First-principles data

Formula & Symmetry & System & Functional & Energy relative to the unstrained cell [meV/atom] & Mean in-plane stress, positive in tension [GPa] \\
\hline
niobium diphosphide & C2/m, #12 & -1% biaxial strain parallel to (001) & r²SCAN & 3.277 & -3.237 \\